{"compound": "CaBr2·2H2O", "space_group": "Pbcn", "method": "r2SCAN+rVV10", "E_f [eV per atom]": -1.51}
{"compound": "M-type GdTaO4", "space_group": "C2/c", "method": "DFT (r2SCAN)", "E_f [eV per atom]": -3.51}
{"compound": "orthorhombic MgSiN2", "space_group": "Pna21", "method": "DFT (r2SCAN)", "E_f [eV per atom]": -1.37}
{"compound": "CsPd2Sb", "space_group": "P4/nmm", "method": "DFT (r2SCAN)", "E_f [eV per atom]": -0.29}
{"compound": "Ba3Lu2O6", "space_group": "I4/mmm", "method": "DFT (r2SCAN)", "E_f [eV per atom]": -3.27}
{"compound": "MgHg2Te3", "space_group": "Cc", "method": "DFT (r2SCAN)", "E_f [eV per atom]": -0.48}
{"compound": "Sr2ZnSi3", "space_group": "Imm2", "method": "DFT (r2SCAN)", "E_f [eV per atom]": -0.44}
{"compound": "HgF2", "space_group": "Fm-3m", "method": "r2SCAN+rVV10", "E_f [eV per atom]": -1.65, "experiment": "formation enthalpy = -422.6 kJ/mol, or -1.46 eV/atom (cubic, 298 K)"}
{"compound": "AcVO4", "space_group": "I4_1/amd", "method": "r2SCAN+rVV10", "E_f [eV per atom]": -3.32}
{"compound": "YTh3", "space_group": "C2/m", "method": "DFT (r2SCAN)", "E_f [eV per atom]": 0.04}
{"compound": "Nd2RuC4", "space_group": "Ibam", "method": "DFT (r2SCAN)", "E_f [eV per atom]": -0.30}
{"compound": "TbAl2Ge2", "space_group": "P-3m1", "method": "vdW-DF-cx", "E_f [eV per atom]": -0.47}
{"compound": "La6Rh3Pd", "space_group": "P21/m", "method": "DFT (r2SCAN)", "E_f [eV per atom]": -0.68}
{"compound": "ZnBeS2", "space_group": "R3m", "method": "HSE06+D3", "E_f [eV per atom]": -1.03}
{"compound": "AgZn2AlTe4", "space_group": "I-42m", "method": "HSE06+D3", "E_f [eV per atom]": -0.45}
{"compound": "La2WN3", "space_group": "Immm", "method": "DFT (r2SCAN)", "E_f [eV per atom]": -1.30}
{"compound": "Zr2O(PO4)2", "space_group": "Cmce", "method": "r2SCAN+rVV10", "E_f [eV per atom]": -3.12}
{"compound": "YHfN2", "space_group": "R-3m", "method": "DFT (r2SCAN)", "E_f [eV per atom]": -1.99}
{"compound": "LaYZnAl3", "space_group": "R3m", "method": "DFT (r2SCAN)", "E_f [eV per atom]": -0.49}
{"compound": "Sr2Ti3O8", "space_group": "C2/m", "method": "r2SCAN+U", "E_f [eV per atom]": -3.38}
{"compound": "BaMgCoN2", "space_group": "C2/m", "method": "DFT (r2SCAN)", "E_f [eV per atom]": -0.50}
{"compound": "HgSnS3", "space_group": "Cmc2_1", "method": "HSE06+D3", "E_f [eV per atom]": -0.34}
{"compound": "Sr3PtZn3", "space_group": "Imm2", "method": "DFT (r2SCAN)", "E_f [eV per atom]": -0.46}
{"compound": "Sc7Ir2S2", "space_group": "Imm2", "method": "DFT (r2SCAN)", "E_f [eV per atom]": -1.23}